Simulation summary

adlayer of acac on Al/Cu-terminated θ-CuAl2(101), 1.88 nm² cell, acac: acetylacetonate | r2SCAN+rVV10//rev-vdW-DF2 (remark: not checked against measurements; at best metastable in rev-vdW-DF2; lies above a mixture of thinner and denser layers in rev-vdW-DF2) | mean formation energy per adsorbate (2.7 per nm², against CH4(g), H2O(g) and H2(g)) 4.23 eV
NH2* on Al/Ru-terminated RuAl(110), slab area 1.01 × 10⁻¹⁴ cm² per cell | RPBE//rev-vdW-DF2 (remark: not checked against measurements) | mean formation energy per adsorbate (1.0 per nm², against NH3(g) and H2(g)) -0.15 eV | mean formation energy per adsorbate (3.9 per nm², against NH3(g) and H2(g)) -0.02 eV | mean formation energy per adsorbate (5.9 per nm², against NH3(g) and H2(g)) 0.02 eV | mean formation energy per adsorbate (7.9 per nm², against NH3(g) and H2(g)) 0.08 eV | mean formation energy per adsorbate (9.9 per nm², against NH3(g) and H2(g)) 0.19 eV | mean formation energy per adsorbate (11.8 per nm², against NH3(g) and H2(g)) 0.27 eV
adlayer of CH3CH(CH2)CH3 on the Al termination of Ni2Al3(10-11), slab area 1.21 × 10⁻¹⁴ cm² per cell | r2SCAN+rVV10//rev-vdW-DF2 (remark: not checked against measurements; a forced packing, past saturation) | mean formation energy per adsorbate (5.8 per nm², against CH4(g) and H2(g)) 2.71 eV | mean formation energy per adsorbate (6.6 per nm², against CH4(g) and H2(g)) 3.29 eV | mean formation energy per adsorbate (8.3 per nm², against CH4(g) and H2(g)) 5.14 eV
SiF on Ir(100), slab area 1.19 × 10⁻¹⁴ cm² per cell | RPBE//rev-vdW-DF2 (remark: at best metastable in rev-vdW-DF2; a forced packing, past saturation) | mean formation energy per adsorbate (14.3 per nm², against HF(g), SiH4(g) and H2(g)) -1.89 eV
CH on Rh(100), slab area 1.16 × 10⁻¹⁴ cm² per cell | rev-vdW-DF2 | mean formation energy per adsorbate (10.3 per nm², against CH4(g) and H2(g)) 0.73 eV | mean formation energy per adsorbate (12.0 per nm², against CH4(g) and H2(g)) 0.92 eV | mean formation energy per adsorbate (13.8 per nm², against CH4(g) and H2(g)) 1.11 eV
adlayer of MeCp on Al-terminated D023-ZrAl3(110), slab area 1.47 × 10⁻¹⁴ cm² per cell | rev-vdW-DF2 (remark: not checked against measurements; lies above a mixture of thinner and denser layers in rev-vdW-DF2) | mean formation energy per adsorbate (3.4 per nm², against CH4(g) and H2(g)) 5.68 eV